According to r2SCAN+rVV10 on rev-vdW-DF2 geometries, an ordered monolayer of the thiol C6H5F9S (R-SH → RS* + ½ H2, R = 1H,1H,2H,2H-perfluorohexyl) on (111) face of bare copper (remark: not checked against measurements; without the metal adatoms that real thiolates bind; a small difference, which magnifies errors) has a reaction energy per added molecule (on going from 2.60 to 3.04 per nm², negative if favourable) of -3.0 eV and a reaction energy per added molecule (on going from 3.04 to 3.64 per nm², negative if favourable) of -1.6 eV.
At the optB88-vdW//r2SCAN+rVV10 level, an inhibitor layer of 3-hexyne (bound by hexyne + H* → C6H11*) on amorphous SiO<sub>2</sub> surface with an OH density of 4.1 nm⁻² (1.45 nm² cell) (remark: r2SCAN+rVV10 missed its lab check on layers' densities and losses; one patch of a glass that a learned potential made; the slab has a lower form; this layer may not form) shows a reaction energy per added molecule (from 0 to 0.7 per nm²) of -1.79 eV, a reaction energy per added molecule (from 0.7 to 1.4 per nm²) of -1.60 eV, a reaction energy per added molecule (from 1.4 to 2.1 per nm²) of -1.64 eV, a reaction energy per added molecule (from 2.1 to 2.8 per nm²) of -1.54 eV, a reaction energy per added molecule (from 2.8 to 3.4 per nm²) of -1.35 eV and a reaction energy per added molecule (from 3.4 to 4.1 per nm²) of -0.43 eV.
At the r2SCAN+rVV10 on rev-vdW-DF2 geometries level, an ordered monolayer of the alcohol C4H10O (R-OH → RO* + H*, R = butyl, H* on a surface anion) on bare monoclinic HfO<sub>2</sub>(001) substrate (remark: not checked against measurements; a small difference, which magnifies errors) shows a reaction energy per added molecule (on going from 2.53 to 3.79 per nm², negative if favourable) of -2.5 eV.
According to rev-vdW-DF2//r2SCAN+rVV10, an inhibitor layer of diethyl sulfide (bound by Et2S → C2H5S* + C2H5*) on bare tungsten(110) (1.48 nm² cell) (remark: r2SCAN+rVV10 missed its lab check on layers' densities and losses) has a reaction energy per added molecule (from 0 to 0.7 per nm²) of -3.19 eV, a reaction energy per added molecule (from 0.7 to 1.3 per nm²) of -3.18 eV, a reaction energy per added molecule (from 1.3 to 2 per nm²) of -3.01 eV, a reaction energy per added molecule (from 2 to 2.7 per nm²) of -2.36 eV and a reaction energy per added molecule (from 2.7 to 3.4 per nm²) of -0.64 eV.
At the rev-vdW-DF2//r2SCAN+rVV10 level, an inhibitor layer of 1,2-ethanedithiol (bound by ethanedithiol → C2H5S2* + ½ H2) on bare ruthenium(0001) (1.57 nm² cell) (remark: r2SCAN+rVV10 missed its lab check on layers' densities and losses) shows a reaction energy per added molecule (from 0 to 0.6 per nm²) of -3.45 eV, a reaction energy per added molecule (from 0.6 to 1.3 per nm²) of -3.19 eV, a reaction energy per added molecule (from 1.3 to 1.9 per nm²) of -3.07 eV, a reaction energy per added molecule (from 1.9 to 2.5 per nm²) of -2.99 eV, a reaction energy per added molecule (from 2.5 to 3.2 per nm²) of -2.81 eV and a reaction energy per added molecule (from 3.2 to 3.8 per nm²) of -1.61 eV.
At the optB88-vdW on rev-vdW-DF2 geometries level, an ordered monolayer of the phosphonic acid C6H6F9O3P (R-PO(OH)2 → RPO3H* + H*, R = 1H,1H,2H,2H-perfluorohexyl, H* on a surface anion) on clean α-Al<sub>2</sub>O<sub>3</sub>(0001) surface (remark: not checked against measurements; a small difference, which magnifies errors; at one density or more, protons moved, so the layer isn't quite the equation's product; at one density or more, includes a rearrangement of the surface) shows a reaction energy per added molecule (on going from 2.04 to 2.56 per nm², negative if favourable) of -5.5 eV and a reaction energy per added molecule (on going from 2.56 to 3.41 per nm², negative if favourable) of -2.6 eV.
According to ωB97M-V//r2SCAN+rVV10, an inhibitor layer of butanethiol (bound by BuSH + NH2* → C4H9S* + NH3) on silicon (100)-(2×1) surface in which every dimer carries one NH<sub>2</sub> group and one hydrogen atom (NH<sub>2</sub> always on the same side of the row) (1.18 nm² cell) (remark: r2SCAN+rVV10 missed its lab check on layers' densities and losses; this layer may not form) has a reaction energy per added molecule (from 0 to 0.8 per nm²) of -0.68 eV, a reaction energy per added molecule (from 0.8 to 1.7 per nm²) of -0.74 eV, a reaction energy per added molecule (from 1.7 to 2.5 per nm²) of -0.55 eV and a reaction energy per added molecule (from 2.5 to 3.4 per nm²) of -0.60 eV.
At the rev-vdW-DF2//r2SCAN+rVV10 level, an inhibitor layer of trichloro(propyl)silane (bound by Si(nPr)Cl3 → SiC3H7* + 3 Cl*) on bare molybdenum(110) (1.54 nm² cell) (remark: r2SCAN+rVV10 missed its lab check on layers' densities and losses; the first product reacted further) shows a reaction energy per added molecule (from 0 to 0.7 per nm²) of -5.64 eV, a reaction energy per added molecule (from 0.7 to 1.3 per nm²) of -5.39 eV and a reaction energy per added molecule (from 1.3 to 2 per nm²) of -4.28 eV.
At the rev-vdW-DF2 level, an ordered monolayer of the phosphonic acid C18H39O3P (R-PO(OH)2 → RPO3H* + H*, R = octadecyl, H* on a surface anion) on clean anatase TiO<sub>2</sub>(101) surface (remark: not checked against measurements; a small difference, which magnifies errors) shows a reaction energy per added molecule (on going from 2.58 to 3.45 per nm², negative if favourable) of -3.4 eV.
According to rev-vdW-DF2, an ordered monolayer of the phosphonic acid C4H11O3P (R-PO(OH)2 → RPO3H* + ½ H2, R = butyl) on bare Co(0001) (remark: not checked against measurements; a small difference, which magnifies errors) has a reaction energy per added molecule (on going from 3.17 to 3.81 per nm², negative if favourable) of -1.8 eV and a reaction energy per added molecule (on going from 3.81 to 4.76 per nm², negative if favourable) of -2.4 eV.
According to optB88-vdW//r2SCAN+rVV10, an inhibitor layer of hexamethyldisilazane (bound by SiMe3(NHSiMe3) → Si2C6H18N* + ½ H2) on bare TiN(100) surface (1.78 nm² cell) (remark: r2SCAN+rVV10 missed its lab check on layers' densities and losses; its electronic state is in doubt) has a reaction energy per added molecule (from 0 to 0.6 per nm²) of -0.89 eV, a reaction energy per added molecule (from 0.6 to 1.1 per nm²) of -1.20 eV, a reaction energy per added molecule (from 1.1 to 1.7 per nm²) of -1.39 eV and a reaction energy per added molecule (from 1.7 to 2.2 per nm²) of 1.41 eV.
According to BEEF-vdW on rev-vdW-DF2 geometries, an ordered monolayer of the phosphonic acid C8H19O3P (R-PO(OH)2 → RPO3H* + H*, R = octyl, H* on a surface anion) on bare monoclinic ZrO<sub>2</sub>(-111) substrate (remark: not checked against measurements; a small difference, which magnifies errors; at one density or more, a proton has passed between the heads, so the equation gives their average form; at one density or more, protons moved, so the layer isn't quite the equation's product) has a reaction energy per added molecule (on going from 2.25 to 4.51 per nm², negative if favourable) of -1.5 eV.